First-principles data

GGA-PBEsol gives BaMgTe2 in P4/mmm a shear modulus (VRH average) of 18.30 GPa, an E$_{Hill}$ of 47.03 GPa, a highest zone-center phonon frequency of the computed cell of 152.3 cm⁻¹, a Poisson's ratio (Hill) of 0.285, a longitudinal acoustic velocity (polycrystalline average) of 3.532 km s⁻¹ and a shear sound speed (polycrystalline) of 1.937 km s⁻¹.
GGA-PBEsol predicts that Al$_3$NPAs in P3m1 has a shear modulus (VRH average) of 38.16 GPa, an E$_{Hill}$ of 100.9 GPa, an elastic tensor component C$_{11}$ of 138.5 GPa, an elastic tensor component C$_{12}$ of 71.82 GPa, an elastic tensor component C$_{13}$ of 57.67 GPa and an elastic tensor component C$_{33}$ of 207.3 GPa.
PET-OMat-S (machine-learned potential) predicts that Rh$_3$Zn$_2$Sb in P-3m1 has a shear modulus (VRH average) of 42.39 GPa, an E$_{Hill}$ of 116.9 GPa, an elastic tensor component C$_{11}$ of 240.7 GPa, an elastic tensor component C$_{12}$ of 130.7 GPa, an elastic tensor component C$_{13}$ of 113.8 GPa and an elastic tensor component C$_{33}$ of 245.5 GPa.
PET-OMAD-S (machine-learned potential) predicts that CuGaSeS in Cc has a shear modulus (VRH average) of 30.15 GPa, an E$_{Hill}$ of 79.69 GPa, a highest zone-center phonon frequency of the computed cell of 331.2 cm⁻¹, an alloy formation enthalpy from the I-42d parent compounds CuGaSe$_2$ and CuGaS$_2$ of 3.921 meV/atom, a Poisson's ratio (Hill) of 0.322 and a longitudinal acoustic velocity (polycrystalline average) of 4.731 km s⁻¹.
GGA-PBEsol predicts that Y$_2$AlInO$_6$ in Cm has a shear modulus (VRH average) of 74.48 GPa, an E$_{Hill}$ of 194.1 GPa, a highest zone-center phonon frequency of the computed cell of 710.9 cm⁻¹, an alloy formation enthalpy from the P63cm parent compounds YInO$_3$ and YAlO$_3$ of -3.835 meV/atom, a Poisson's ratio (Hill) of 0.303 and a longitudinal acoustic velocity (polycrystalline average) of 6.955 km s⁻¹.
SevenNet-0 (machine-learned potential) predicts that InAl$_3$AsSb$_3$ in R3m has a shear modulus (VRH average) of 17.31 GPa, an E$_{Hill}$ of 46.40 GPa, an elastic tensor component C$_{11}$ of 72.13 GPa, an elastic tensor component C$_{12}$ of 36.84 GPa, an elastic tensor component C$_{13}$ of 35.06 GPa and an elastic tensor component C$_{33}$ of 77.47 GPa.
PET-OMat-S (machine-learned potential) predicts that Mg$_3$Zn$_4$Se$_7$ in R3 has a shear modulus (VRH average) of 21.62 GPa, an E$_{Hill}$ of 56.78 GPa, an elastic tensor component C$_{11}$ of 84.87 GPa, an elastic tensor component C$_{12}$ of 36.03 GPa, an elastic tensor component C$_{13}$ of 30.83 GPa and an elastic tensor component C$_{33}$ of 90.46 GPa.
MACE-MPA-0 (machine-learned potential) predicts that Y$_2$SnS$_4$ in C2/m has a shear modulus (VRH average) of 22.24 GPa, an E$_{Hill}$ of 58.15 GPa, a Poisson's ratio (Hill) of 0.307, a longitudinal acoustic velocity (polycrystalline average) of 4.628 km s⁻¹, a shear sound speed (polycrystalline) of 2.440 km s⁻¹ and a Θ$_D$ (elastic) of 270.8 K.
PET-OMAD-S (machine-learned potential) predicts that Heusler ZrCu$_2$In has a shear modulus (VRH average) of 46.66 GPa, an E$_{Hill}$ of 123.9 GPa, an elastic tensor component C$_{11}$ of 157.1 GPa, an elastic tensor component C$_{12}$ of 101.0 GPa, an elastic tensor component C$_{44}$ of 65.62 GPa and a Poisson's ratio (Hill) of 0.328.
SevenNet-0 (machine-learned potential) gives ZrAlSe in P4/nmm a shear modulus (VRH average) of 29.88 GPa, an E$_{Hill}$ of 80.13 GPa, an elastic tensor component C$_{11}$ of 123.5 GPa, an elastic tensor component C$_{12}$ of 106.6 GPa, an elastic tensor component C$_{13}$ of 52.97 GPa and an elastic tensor component C$_{33}$ of 105.6 GPa.
PET-MAD-S 1.6 (machine-learned potential) gives K$_4$PdPtH$_4$ in Cmmm a shear modulus (VRH average) of 13.56 GPa, an E$_{Hill}$ of 33.70 GPa, a Poisson's ratio (Hill) of 0.242, a longitudinal acoustic velocity (polycrystalline average) of 3.244 km s⁻¹, a shear sound speed (polycrystalline) of 1.892 km s⁻¹ and a Θ$_D$ (elastic) of 229.3 K.
PET-OMat-S (machine-learned potential) predicts that In$_4$Ga$_3$AlSb$_8$ in P-4m2 has a shear modulus (VRH average) of 21.38 GPa, an E$_{Hill}$ of 54.42 GPa, an elastic tensor component C$_{11}$ of 72.72 GPa, an elastic tensor component C$_{12}$ of 17.12 GPa, an elastic tensor component C$_{13}$ of 30.52 GPa and an elastic tensor component C$_{33}$ of 57.43 GPa.
PET-OMAD-S (machine-learned potential) predicts that La3YSe4 in Pm-3m has a shear modulus (VRH average) of 18.78 GPa, an E$_{Hill}$ of 51.33 GPa, a highest zone-center phonon frequency of the computed cell of 187.9 cm⁻¹, an alloy formation enthalpy from the Fm-3m parent compounds LaSe and YSe of 20.53 meV/atom, a Poisson's ratio (Hill) of 0.366 and a longitudinal acoustic velocity (polycrystalline average) of 3.705 km s⁻¹.
SevenNet-l3i5 (machine-learned potential) gives Mg$_2$RuGa$_3$ in R-3m a shear modulus (VRH average) of 29.26 GPa, an E$_{Hill}$ of 79.94 GPa, an elastic tensor component C$_{11}$ of 121.0 GPa, an elastic tensor component C$_{12}$ of 74.12 GPa, an elastic tensor component C$_{13}$ of 85.46 GPa and an elastic tensor component C$_{33}$ of 188.6 GPa.
MACE-MPA-0 (machine-learned potential) gives Ti$_2$PtAuIn$_2$ in P-6m2 a shear modulus (VRH average) of 26.81 GPa, an E$_{Hill}$ of 74.41 GPa, an elastic tensor component C$_{11}$ of 190.3 GPa, an elastic tensor component C$_{12}$ of 147.7 GPa, an elastic tensor component C$_{13}$ of 58.56 GPa and an elastic tensor component C$_{33}$ of 137.6 GPa.
GGA-PBEsol predicts that Cs2SeI4 in I4/mmm has a shear modulus (VRH average) of 4.63 GPa, an E$_{Hill}$ of 11.59 GPa, an elastic tensor component C$_{11}$ of 12.68 GPa, an elastic tensor component C$_{12}$ of 4.21 GPa and an elastic tensor component C$_{13}$ of 5.60 GPa.
MACE-MPA-0 (machine-learned potential) predicts that AlInSi$_2$O$_7$ in C2 has a shear modulus (VRH average) of 67.06 GPa, an E$_{Hill}$ of 177.0 GPa, a Poisson's ratio (Hill) of 0.320, a longitudinal acoustic velocity (polycrystalline average) of 7.726 km s⁻¹, a shear sound speed (polycrystalline) of 3.975 km s⁻¹ and a Θ$_D$ (elastic) of 595.5 K.
PET-OMat-S (machine-learned potential) gives SrAu$_3$ in R-3m a shear modulus (VRH average) of 15.76 GPa, an E$_{Hill}$ of 43.21 GPa, an elastic tensor component C$_{11}$ of 113.4 GPa, an elastic tensor component C$_{12}$ of 70.66 GPa, an elastic tensor component C$_{13}$ of 28.82 GPa and an elastic tensor component C$_{33}$ of 62.43 GPa.
PET-MAD-S 1.6 (machine-learned potential) predicts that NbWV$_2$Ge$_2$ in P4mm (remark: doubtful: the cell is unstable against strain in DFT) has a shear modulus (VRH average) of 47.18 GPa, an E$_{Hill}$ of 130.9 GPa, an elastic tensor component C$_{11}$ of 224.8 GPa, an elastic tensor component C$_{12}$ of 222.7 GPa, an elastic tensor component C$_{13}$ of 117.0 GPa and an elastic tensor component C$_{33}$ of 376.5 GPa.
PET-MAD-S 1.6+D3(BJ) (machine-learned potential) gives AgK$_2$Rb$_2$F$_5$ in C2/m (remark: doubtful: the cell is unstable against strain in DFT) a shear modulus (VRH average) of 12.52 GPa, an E$_{Hill}$ of 33.89 GPa, a Poisson's ratio (Hill) of 0.354, a longitudinal acoustic velocity (polycrystalline average) of 3.725 km s⁻¹, a shear sound speed (polycrystalline) of 1.771 km s⁻¹ and a Θ$_D$ (elastic) of 223.0 K.
MACE-MPA-0 (machine-learned potential) predicts that Pb$_2$Ge$_2$SeTe$_3$ in R-3m has a shear modulus (VRH average) of 23.98 GPa, an E$_{Hill}$ of 60.95 GPa, an elastic tensor component C$_{11}$ of 74.52 GPa, an elastic tensor component C$_{12}$ of 22.12 GPa, an elastic tensor component C$_{13}$ of 35.78 GPa and an elastic tensor component C$_{33}$ of 62.75 GPa.
vdW-DF2 gives Cs2TiCl4Br2 in C2/m a shear modulus (VRH average) of 7.18 GPa, an E$_{Hill}$ of 18.82 GPa, a Poisson's ratio (Hill) of 0.311, a longitudinal acoustic velocity (polycrystalline average) of 2.741 km s⁻¹ and a shear sound speed (polycrystalline) of 1.437 km s⁻¹.
PET-OMAD-S (machine-learned potential) predicts that ordered CdAs$_{0.25}$P$_{1.75}$ in P2 has a shear modulus (VRH average) of 26.50 GPa, an E$_{Hill}$ of 67.51 GPa, a highest zone-center phonon frequency of the computed cell of 443.7 cm⁻¹, an alloy formation enthalpy from the I4122 parent compounds CdAs$_2$ and CdP$_2$ of 6.070 meV/atom, a Poisson's ratio (Hill) of 0.274 and a longitudinal acoustic velocity (polycrystalline average) of 4.282 km s⁻¹.
MACE-MPA-0 (machine-learned potential) gives TlSbTeO$_6$ in P312 a shear modulus (VRH average) of 24.35 GPa, an E$_{Hill}$ of 63.43 GPa, an elastic tensor component C$_{11}$ of 158.5 GPa, an elastic tensor component C$_{12}$ of 76.00 GPa, an elastic tensor component C$_{13}$ of 17.52 GPa and an elastic tensor component C$_{33}$ of 49.53 GPa.
PET-OMat-S (machine-learned potential) predicts that AgMnInTe$_3$ in P1 has a shear modulus (VRH average) of 11.32 GPa, an E$_{Hill}$ of 30.74 GPa, a Poisson's ratio (Hill) of 0.357, a longitudinal acoustic velocity (polycrystalline average) of 3.070 km s⁻¹, a shear sound speed (polycrystalline) of 1.447 km s⁻¹ and a Θ$_D$ (elastic) of 149.9 K.
MACE-MPA-0 (machine-learned potential) gives Ta$_2$NbSiC$_4$ in P3m1 a shear modulus (VRH average) of 41.01 GPa, an E$_{Hill}$ of 113.5 GPa, an elastic tensor component C$_{11}$ of 231.3 GPa, an elastic tensor component C$_{12}$ of 126.8 GPa, an elastic tensor component C$_{13}$ of 126.9 GPa and an elastic tensor component C$_{33}$ of 245.5 GPa.
PET-MAD-S 1.6 (machine-learned potential) predicts that LiAg2Cu2 in Cmcm has a shear modulus (VRH average) of 36.35 GPa, an E$_{Hill}$ of 94.99 GPa, a highest zone-center phonon frequency of the computed cell of 344.5 cm⁻¹, a Poisson's ratio (Hill) of 0.306, a longitudinal acoustic velocity (polycrystalline average) of 4.002 km s⁻¹ and a shear sound speed (polycrystalline) of 2.114 km s⁻¹.
MACE-MPA-0 (machine-learned potential) predicts that Sr$_2$HfSe$_4$ in I4/mmm has a shear modulus (VRH average) of 21.51 GPa, an E$_{Hill}$ of 56.79 GPa, an elastic tensor component C$_{11}$ of 101.6 GPa, an elastic tensor component C$_{12}$ of 20.82 GPa, an elastic tensor component C$_{13}$ of 33.59 GPa and an elastic tensor component C$_{33}$ of 93.75 GPa.
r²SCAN predicts that TiRuRhAl in F-43m has a shear modulus (VRH average) of 134.1 GPa, an E$_{Hill}$ of 336.2 GPa, an elastic tensor component C$_{11}$ of 423.4 GPa, an elastic tensor component C$_{12}$ of 129.7 GPa, an elastic tensor component C$_{44}$ of 126.2 GPa and a Poisson's ratio (Hill) of 0.254.
MACE-MPA-0 (machine-learned potential) predicts that Hf$_3$TaO in Pm-3m has a shear modulus (VRH average) of 57.54 GPa, an E$_{Hill}$ of 157.6 GPa, an elastic tensor component C$_{11}$ of 241.6 GPa, an elastic tensor component C$_{12}$ of 182.1 GPa, an elastic tensor component C$_{44}$ of 89.31 GPa and a Poisson's ratio (Hill) of 0.370.
PET-OMAD-S (machine-learned potential) predicts that CuAsN$_2$ in I-42d has a shear modulus (VRH average) of 63.45 GPa, an E$_{Hill}$ of 168.3 GPa, an elastic tensor component C$_{11}$ of 215.6 GPa, an elastic tensor component C$_{12}$ of 149.7 GPa, an elastic tensor component C$_{13}$ of 127.7 GPa and an elastic tensor component C$_{33}$ of 213.1 GPa.
MACE-MPA-0 (machine-learned potential) gives NbV$_7$Ru$_4$ in Cm a shear modulus (VRH average) of 105.3 GPa, an E$_{Hill}$ of 278.3 GPa, a highest zone-center phonon frequency of the computed cell of 323.9 cm⁻¹, an alloy formation enthalpy from the I4/mmm parent compounds V$_2$Ru and Nb$_2$Ru of 17.75 meV/atom, a Poisson's ratio (Hill) of 0.321 and a longitudinal acoustic velocity (polycrystalline average) of 6.862 km s⁻¹.